DFT results

* tetragonal GeSi3TaW (space group P4mm): PET-MAD-S 1.6 (machine-learned potential) B0 176 GPa